According to PBEsol, a neutral oxygen-site vacancy in O3-sodium cobalt oxide in No. 166 (28-atom cell, chemical potentials of the pure elements) has a defect formation energy of 3.64 eV.
According to PBE0@PBE, the (0001) facet of α-gallium sesquioxide in No. 167 (9.1 Å slab) has a computed direct band gap of 5.058 eV. Measurements on bulk Ga2O3 (α (corundum), R-3c) find a smallest direct gap of 5.3 eV.
At the LDA level, an atomically thin sheet of HfVS4 in No. 10 (thickness 1 layer) (remark: doubtful) shows a formation energy from the elements of -1.23 eV per atom.
According to rev-vdW-DF2, CdI2-type iron dibromide in No. 164 has a density of states within about 0.4 eV of the Fermi energy of 0.883 states/eV per atom, a degree of spin polarisation around EF of -98.19 % and a max. atomic spin moment ms of 3.451 μB. In the lab, it shows an ordered moment of 4.2 μB (for Fe, 4.2 K).
According to LDA, a lead-for-indium substitution in Al2InScN4 in No. 82 (1 out of 4) has a computed largest Eg near the Fermi energy of 1.597 eV and a computed electronic gap between occupied and empty levels of 0.000 eV.
According to SevenNet-0+D3(BJ) (machine-learned potential), an atomically thin sheet of alpha-divanadium pentoxide (thickness 1 layer) has an energy of cleavage of 0.42 J m-2.
According to PBEsol, the (100) surface of LiCoPO4 in I-4 (11.9 Å film) has an EA of 5.28 eV.
According to BLYP, a thin (111)-oriented layer of sodium monosulfide (Na2S) (approximately 11 Å thick, with Li on the outermost Na sites) has a VBM depth below vacuum of 4.70 eV.
At the optB88-vdW level, a sheet of In3GaTeSe3 in Cm (2 layers) (remark: doubtful) shows a VBM depth below vacuum of 5.84 eV.
At the PBEsol level, the (110) facet of fcc actinium (5.9 Å slab) shows a WF of 2.80 eV.
According to PBE, a carbon-for-nitrogen substitution (next to 4 Ge) in SnGe5N8 in No. 166 (1 out of 16) (remark: doubtful: the moment doesn't fit the electron count, so bands are partly filled on this k-mesh) has a total spin magnetic moment of the cell of 0.570 μB and a max. atomic spin moment ms of 0.319 μB.
At the PBEsol level, CoNiGeSi in Pmm2 shows a density of states within about 0.2 eV of the Fermi energy of 0.515 states/eV per atom and an average Fermi velocity of 3.182 10⁵ m/s.
According to PBE, NiCo2Fe2 in No. 44 has a net spin moment of 1.80 Bohr magnetons per atom.
According to PBEsol, Sr substituting for K (6-fold site) in K3GaO3 in C2/m (1 in 12) has a unit-cell edge length a of 7.047 Å, a b lattice parameter of 11.24 Å, a unit cell dimension c of 6.452 Å, a mean dopant–neighbour distance over the 6 closest atoms of 2.613 Å and a volume change per atom of 1.961 %.
At the optB88-vdW level, a neutral selenium-site vacancy (next to 3 Ta) in SnTaSe4 in No. 164 (24-atom cell, chemical potentials of the pure elements) (remark: doubtful: it includes the strain energy of another functional's geometry) shows a defect formation energy of 2.55 eV.
According to PBE, the (010) facet of Al2GaInP4 in No. 8 (5.9 Å slab) has a VBM depth below vacuum of 5.51 eV.